DFT results

At the r²SCAN+rVV10 level, the etch step *GaCl + HCl(g) → *GaCl-Cl + H (on 1 N) (HCl splitting its H-Cl bond) on GaN(0001), with three Cl for every four top Ga atoms (at one NGa₄ unit with initial-state N–Ga distances of 1.93, 1.94, 1.95 and 1.98 Å, lateral cell area 1.05 nm²) (remark: the polar slab has an unscreened field) shows a r(Ga–Cl) for the newly formed bond, product of 2.76 Å.